Compound  Case  Functional  Remark  Result
protonation of adsorbed acac by NH3* to form Hacac* and NH2* on Ir(111)  Hacac: acetylacetone (enol), acac: acetylacetonate  harmonic transition-state theory on r2SCAN+rVV10//rev-vdW-DF2  the same calculation in rev-vdW-DF2 missed its lab check on barriers  log10 of the forward rate constant in s⁻¹ at 200 °C, per site at unit coverages 1.4; log10 of the forward rate constant in s⁻¹ at 300 °C, per site at unit coverages 3.2; log10 of the forward rate constant in s⁻¹ at 400 °C, per site at unit coverages 4.4; 300 °C reverse rate constant per site at unit coverages, log10(k/s⁻¹) 7.4
splitting of CH2C(O)CHCO* into co-products CH2C(CH)O* and CO* on the (111) face of rhodium  -  harmonic transition-state theory on rev-vdW-DF2  this method missed its lab check on barriers  decadic logarithm of the forward rate coefficient in s⁻¹ at 200 °C 5.4; decadic logarithm of the forward rate coefficient in s⁻¹ at 300 °C 6.9; decadic logarithm of the forward rate coefficient in s⁻¹ at 400 °C 7.9; 300 °C reverse rate constant per site at unit coverages, log10(k/s⁻¹) 3.0
the reaction CH3N* → CH3* + N* on Ni-terminated δ-Ni2Si(100) (axes b < a < c)  -  harmonic transition-state theory on RPBE//rev-vdW-DF2  -  decadic logarithm of the forward rate coefficient in s⁻¹ at 200 °C -2.9; decadic logarithm of the forward rate coefficient in s⁻¹ at 300 °C -0.1; decadic logarithm of the forward rate coefficient in s⁻¹ at 400 °C 1.9; 300 °C reverse rate constant per site at unit coverages, log10(k/s⁻¹) 4.1
reaction Si(CH3)(OCH(CH2N(CH3)2)(CH3))* → SiOCH(CH2N(CH3)2)(CH3)* + CH3* on Ni(111)  -  harmonic transition-state theory on rev-vdW-DF2  this method missed its lab check on barriers  decadic logarithm of the forward rate coefficient in s⁻¹ at 200 °C 2.1; decadic logarithm of the forward rate coefficient in s⁻¹ at 300 °C 4.0; decadic logarithm of the forward rate coefficient in s⁻¹ at 400 °C 5.3; 300 °C reverse rate constant per site at unit coverages, log10(k/s⁻¹) 6.2
the reaction HF* → F* + H* on Co(0001)  -  harmonic transition-state theory on r2SCAN+rVV10//rev-vdW-DF2  the same calculation in rev-vdW-DF2 missed its lab check on barriers  decadic logarithm of the forward rate coefficient in s⁻¹ at 200 °C 8.1; decadic logarithm of the forward rate coefficient in s⁻¹ at 300 °C 8.7; decadic logarithm of the forward rate coefficient in s⁻¹ at 400 °C 9.1; 300 °C reverse rate constant per site at unit coverages, log10(k/s⁻¹) -1.3; log10 of the reactive uptake coefficient per gas-surface collision at T = 300 °C -3.0
CH3CH(a) → CH2CH(a) + H(a) on the Mo(110) facet  -  harmonic transition-state theory on rev-vdW-DF2  this method missed its lab check on barriers  decadic logarithm of the forward rate coefficient in s⁻¹ at 200 °C 11.8; decadic logarithm of the forward rate coefficient in s⁻¹ at 300 °C 12.0; decadic logarithm of the forward rate coefficient in s⁻¹ at 400 °C 12.2; 300 °C reverse rate constant per site at unit coverages, log10(k/s⁻¹) 5.2
H loss from cyclo[C(CCH3)CHCH(O)CHCH]* to the surface, giving cyclo[C(CCH2)CHCH(O)CHCH]* + H*, on Ru(10-11)  -  harmonic transition-state theory on RPBE//rev-vdW-DF2  -  decadic logarithm of the forward rate coefficient in s⁻¹ at 200 °C 8.2; decadic logarithm of the forward rate coefficient in s⁻¹ at 300 °C 9.0; decadic logarithm of the forward rate coefficient in s⁻¹ at 400 °C 9.5; 300 °C reverse rate constant per site at unit coverages, log10(k/s⁻¹) 7.3
reaction Co(tmeda)(C2H5)Cl* → Co(tmeda)Cl* + C2H5* on Al/Co-terminated CoAl(110)  tmeda: tetramethylethylenediamine  harmonic transition-state theory on rev-vdW-DF2  this method missed its lab check on barriers; the program warned about an electronic state; a lower path, on which other bonds change too, may exist; no saddle, as the path falls straight to the products  decadic logarithm of the forward rate coefficient in s⁻¹ at 200 °C 9.1; decadic logarithm of the forward rate coefficient in s⁻¹ at 300 °C 9.9; decadic logarithm of the forward rate coefficient in s⁻¹ at 400 °C 10.4
*AlH(CH3)2Cl → *AlH(CH3)2 + *Cl on the Al/Ir-terminated IrAl(110) facet  -  harmonic transition-state theory on optB88-vdW//rev-vdW-DF2  the same calculation in rev-vdW-DF2 missed its lab check on barriers; a bond is so stretched that an adsorbate may be little more than its pieces  decadic logarithm of the forward rate coefficient in s⁻¹ at 200 °C 9.0; decadic logarithm of the forward rate coefficient in s⁻¹ at 300 °C 9.7; decadic logarithm of the forward rate coefficient in s⁻¹ at 400 °C 10.2; 300 °C reverse rate constant per site at unit coverages, log10(k/s⁻¹) 9.2
surface decomposition of CH2OH* to CHOH* + H* on the Si termination of CoSi2(111)  -  harmonic transition-state theory on RPBE//rev-vdW-DF2  -  decadic logarithm of the forward rate coefficient in s⁻¹ at 200 °C 7.8; decadic logarithm of the forward rate coefficient in s⁻¹ at 300 °C 8.7; decadic logarithm of the forward rate coefficient in s⁻¹ at 400 °C 9.2; 300 °C reverse rate constant per site at unit coverages, log10(k/s⁻¹) 9.6
reaction CHOH(a) → COH(a) + H(a) on RhSi(011) in the MnP structure with Si termination (axes b < a < c)  -  harmonic transition-state theory on RPBE//rev-vdW-DF2  -  decadic logarithm of the forward rate coefficient in s⁻¹ at 200 °C -1.5; decadic logarithm of the forward rate coefficient in s⁻¹ at 300 °C 1.1; decadic logarithm of the forward rate coefficient in s⁻¹ at 400 °C 2.9; 300 °C reverse rate constant per site at unit coverages, log10(k/s⁻¹) 6.8
cleavage of hydrogen from surface-bound SiH3Cl, with SiH2Cl and H both staying adsorbed, on tetragonal MoSi2(112) terminated by silicon  -  harmonic transition-state theory on optB88-vdW//rev-vdW-DF2  the same calculation in rev-vdW-DF2 missed its lab check on barriers  decadic logarithm of the forward rate coefficient in s⁻¹ at 200 °C 7.7; decadic logarithm of the forward rate coefficient in s⁻¹ at 300 °C 8.3; decadic logarithm of the forward rate coefficient in s⁻¹ at 400 °C 8.8; 300 °C reverse rate constant per site at unit coverages, log10(k/s⁻¹) -0.3; log10 of the reactive uptake coefficient per gas-surface collision at T = 300 °C -3.5
reaction star-C4* → CCC* + C* on Si-terminated tetragonal WSi2(112)  star-C4: three bare carbon atoms around a fourth  harmonic transition-state theory on rev-vdW-DF2  this method missed its lab check on barriers; the surface itself rearranges  decadic logarithm of the forward rate coefficient in s⁻¹ at 200 °C 5.5; decadic logarithm of the forward rate coefficient in s⁻¹ at 300 °C 7.0; decadic logarithm of the forward rate coefficient in s⁻¹ at 400 °C 8.0; 300 °C reverse rate constant per site at unit coverages, log10(k/s⁻¹) 2.9
surface reaction Al(CH3CH(CH2)CH3)3I(ads) → Al(CH3CH(CH2)CH3)3(ads) + I(ads) on Al3Ti(110) with Al termination  -  harmonic transition-state theory on RPBE//rev-vdW-DF2  no saddle was found on the path  decadic logarithm of the forward rate coefficient in s⁻¹ at 200 °C 10.2; decadic logarithm of the forward rate coefficient in s⁻¹ at 300 °C 10.7; decadic logarithm of the forward rate coefficient in s⁻¹ at 400 °C 11.1; 300 °C reverse rate constant per site at unit coverages, log10(k/s⁻¹) 13.1
reaction between the adsorbates Ti(N(CH3)2)2Cl2 and AlH(CH3)2 that leaves Ti(N(CH3)2)2Cl and AlH(CH3)2Cl bound to the aluminum-terminated (110) face of gamma-TiAl  -  harmonic transition-state theory on rev-vdW-DF2  this method missed its lab check on barriers; the saddle is only one stage's, and another may be higher; DFT didn't follow the whole path  log10 of the forward rate constant in s⁻¹ at 200 °C, per site at unit coverages 4.4; log10 of the forward rate constant in s⁻¹ at 300 °C, per site at unit coverages 6.1; log10 of the forward rate constant in s⁻¹ at 400 °C, per site at unit coverages 7.2
the reaction SiHCl3* → SiCl3* + H* on Si-terminated C54-TiSi2(111) precovered with 8.8 Si per nm²  1.36 nm² cell  harmonic transition-state theory on rev-vdW-DF2  this method missed its lab check on clean surfaces' barriers  decadic logarithm of the forward rate coefficient in s⁻¹ at 200 °C 3.4; decadic logarithm of the forward rate coefficient in s⁻¹ at 300 °C 4.9; decadic logarithm of the forward rate coefficient in s⁻¹ at 400 °C 5.9; 300 °C reverse rate constant per site at unit coverages, log10(k/s⁻¹) 0.1; log10 of the reactive uptake coefficient per gas-surface collision at T = 300 °C -8.1
CHCHCHCHC(a) → CHCCHCHC(a) + H(a) on the W(110) facet  -  harmonic transition-state theory on RPBE//rev-vdW-DF2  -  decadic logarithm of the forward rate coefficient in s⁻¹ at 200 °C 9.8; decadic logarithm of the forward rate coefficient in s⁻¹ at 300 °C 10.3; decadic logarithm of the forward rate coefficient in s⁻¹ at 400 °C 10.7; 300 °C reverse rate constant per site at unit coverages, log10(k/s⁻¹) 2.4
splitting of surface-bound NH3 into surface-bound NH2 and one hydrogen adatom on the (001) face of beta-Mo2N terminated by molybdenum and nitrogen  -  harmonic transition-state theory on rev-vdW-DF2  this method missed its lab check on barriers; the program warned about an electronic state  decadic logarithm of the forward rate coefficient in s⁻¹ at 200 °C 2.8; decadic logarithm of the forward rate coefficient in s⁻¹ at 300 °C 4.5; decadic logarithm of the forward rate coefficient in s⁻¹ at 400 °C 5.7
CH3NH2(a) → CH2NH2(a) + H(a) on the Cu(111) facet  -  harmonic transition-state theory on r2SCAN+rVV10//rev-vdW-DF2  the same calculation in rev-vdW-DF2 missed its lab check on barriers  decadic logarithm of the forward rate coefficient in s⁻¹ at 200 °C -1.8; decadic logarithm of the forward rate coefficient in s⁻¹ at 300 °C 0.8; decadic logarithm of the forward rate coefficient in s⁻¹ at 400 °C 2.7; 300 °C reverse rate constant per site at unit coverages, log10(k/s⁻¹) 7.0; log10 of the reactive uptake coefficient per gas-surface collision at T = 300 °C -7.3
surface decomposition of SiCl3F* to SiCl2F* + Cl* on the Si termination of TaSi2(10-12)  -  harmonic transition-state theory on r2SCAN+rVV10//rev-vdW-DF2  the same calculation in rev-vdW-DF2 missed its lab check on barriers  decadic logarithm of the forward rate coefficient in s⁻¹ at 200 °C 5.6; decadic logarithm of the forward rate coefficient in s⁻¹ at 300 °C 6.7; decadic logarithm of the forward rate coefficient in s⁻¹ at 400 °C 7.6; 300 °C reverse rate constant per site at unit coverages, log10(k/s⁻¹) -1.6; log10 of the reactive uptake coefficient per gas-surface collision at T = 300 °C -6.2
reaction ScI3* + H* → ScI2* + HI* on Sc/Si-terminated ScSi(010) (axes c < a < b)  -  harmonic transition-state theory on RPBE//rev-vdW-DF2  close to its periodic image, so may depend on the cell's size; no saddle, and the path may rise further  log10 of the forward rate constant in s⁻¹ at 200 °C, per site at unit coverages -15.6; log10 of the forward rate constant in s⁻¹ at 300 °C, per site at unit coverages -10.5; log10 of the forward rate constant in s⁻¹ at 400 °C, per site at unit coverages -6.9; 300 °C reverse rate constant per site at unit coverages, log10(k/s⁻¹) 12.3
reaction Al(CH3)3* → Al(CH3)2* + CH3* on Al-terminated θ-CuAl2(001) precovered with 2.2 hfac per nm²  1.83 nm² cell, hfac: hexafluoroacetylacetonate  harmonic transition-state theory on rev-vdW-DF2  this method missed its lab check on clean surfaces' barriers; the layer rearranges into a lower form than its reference; the surface itself rearranges; counts from the reactant's rearranged layer; the search may have missed a lower arrangement of the layer; may be too fast, as any rise to the separated fragments isn't counted  decadic logarithm of the forward rate coefficient in s⁻¹ at 200 °C 4.2; decadic logarithm of the forward rate coefficient in s⁻¹ at 300 °C 5.3; decadic logarithm of the forward rate coefficient in s⁻¹ at 400 °C 6.0
Ti(HBr)(NH2)* fragmentation step giving Ti(NH2)* + HBr* on a TiN(100) slab with an N/Ti mixed termination  -  harmonic transition-state theory on rev-vdW-DF2  this method missed its lab check on barriers; freeing the products takes more than this barrier; a reactant or product has no intact minimum  decadic logarithm of the forward rate coefficient in s⁻¹ at 200 °C 6.8; decadic logarithm of the forward rate coefficient in s⁻¹ at 300 °C 7.8; decadic logarithm of the forward rate coefficient in s⁻¹ at 400 °C 8.5
reaction Ta((CH3)3CN)(NH3)* → Ta((CH3)3CN)(NH2)* + H* on N-terminated ε-TaN(10-11)  -  harmonic transition-state theory on optB88-vdW//rev-vdW-DF2  the same calculation in rev-vdW-DF2 missed its lab check on barriers  decadic logarithm of the forward rate coefficient in s⁻¹ at 200 °C 7.7; decadic logarithm of the forward rate coefficient in s⁻¹ at 300 °C 8.5; decadic logarithm of the forward rate coefficient in s⁻¹ at 400 °C 9.1; 300 °C reverse rate constant per site at unit coverages, log10(k/s⁻¹) -7.1
elementary step SiClOC(CH3)(CHC(CH3)(O))* → SiOC(CH3)(CHC(CH3)(O))* + Cl* over the Co/Si-terminated CoSi(100) slab  -  harmonic transition-state theory on rev-vdW-DF2  this method missed its lab check on barriers; a lower path, on which other bonds change too, may exist  decadic logarithm of the forward rate coefficient in s⁻¹ at 200 °C 6.7; decadic logarithm of the forward rate coefficient in s⁻¹ at 300 °C 7.8; decadic logarithm of the forward rate coefficient in s⁻¹ at 400 °C 8.6; 300 °C reverse rate constant per site at unit coverages, log10(k/s⁻¹) 9.5
surface decomposition of TaBr2* to TaBr* + Br* on the Al termination of Al3Ta(110)  -  harmonic transition-state theory on optB88-vdW//rev-vdW-DF2  the same calculation in rev-vdW-DF2 missed its lab check on barriers  decadic logarithm of the forward rate coefficient in s⁻¹ at 200 °C 5.6; decadic logarithm of the forward rate coefficient in s⁻¹ at 300 °C 6.7; decadic logarithm of the forward rate coefficient in s⁻¹ at 400 °C 7.5; 300 °C reverse rate constant per site at unit coverages, log10(k/s⁻¹) 10.6
the reaction Al(N(CH3)2)3* → Al(N(CH3)2)2* + N(CH3)2* on Al/Rh-terminated RhAl(110) precovered with 12.4 F per nm²  1.77 nm² cell  harmonic transition-state theory on r2SCAN+rVV10//rev-vdW-DF2  the same calculation in rev-vdW-DF2 missed its lab check on clean surfaces' barriers; the surface itself rearranges; the layer rearranges into a higher form than its reference, and a lower one may exist; an adsorbed state may be short-lived; the layer has a lower arrangement that the search missed; the layer rearranges into a lower form than its reference; may include a further rebuilding of the surface; may be too fast, as any rise to the separated fragments isn't counted  decadic logarithm of the forward rate coefficient in s⁻¹ at 200 °C 8.6; decadic logarithm of the forward rate coefficient in s⁻¹ at 300 °C 9.2; decadic logarithm of the forward rate coefficient in s⁻¹ at 400 °C 9.7
cyclo[C(CH2CH3)(SiCl2)CHCHCHCH]* → cyclo[C(CH2CH3)(SiCl)CHCHCHCH]* + Cl* on CsCl-type RuSi(110) with mixed Ru/Si termination  -  harmonic transition-state theory on RPBE//rev-vdW-DF2  -  decadic logarithm of the forward rate coefficient in s⁻¹ at 200 °C 5.8; decadic logarithm of the forward rate coefficient in s⁻¹ at 300 °C 7.0; decadic logarithm of the forward rate coefficient in s⁻¹ at 400 °C 7.9; 300 °C reverse rate constant per site at unit coverages, log10(k/s⁻¹) 8.6
SiFCH3(a) → CH3(a) + SiF(a) at the Si-terminated NbSi2(10-12) surface  -  harmonic transition-state theory on optB88-vdW//rev-vdW-DF2  the same calculation in rev-vdW-DF2 missed its lab check on barriers  decadic logarithm of the forward rate coefficient in s⁻¹ at 200 °C 2.0; decadic logarithm of the forward rate coefficient in s⁻¹ at 300 °C 3.7; decadic logarithm of the forward rate coefficient in s⁻¹ at 400 °C 4.9; 300 °C reverse rate constant per site at unit coverages, log10(k/s⁻¹) 1.4
the reaction PF2* → PF* + F* on Si-terminated Mo3Si(110)  -  harmonic transition-state theory on optB88-vdW//rev-vdW-DF2  the same calculation in rev-vdW-DF2 missed its lab check on barriers  decadic logarithm of the forward rate coefficient in s⁻¹ at 200 °C 9.3; decadic logarithm of the forward rate coefficient in s⁻¹ at 300 °C 9.9; decadic logarithm of the forward rate coefficient in s⁻¹ at 400 °C 10.3; 300 °C reverse rate constant per site at unit coverages, log10(k/s⁻¹) 3.1